{"compound": "cubic InYAuAg", "space_group": "F-43m, no. 216", "method": "rSCAN", "N(E) within ~0.2 eV of EF [states/eV per atom]": 0.349}
{"compound": "tetragonal Cs2Ca2AsSb", "space_group": "P4mm, no. 99", "method": "mBEEF", "CBM effective mass [mₑ]": 0.27}
{"compound": "MgLa2SiO6", "space_group": "I4/m", "system": "-2.4% biaxial strain in the (001) plane", "method": "r²SCAN", "volume per atom [Å3/atom]": 10.7}
{"compound": "La2TeS", "space_group": "R3m", "system": "on the lattice of Y2TeS", "method": "r²SCAN", "mean NN distance [Å]": 2.850, "mean distance between the La site and its first-shell neighbors [Å]": 2.883}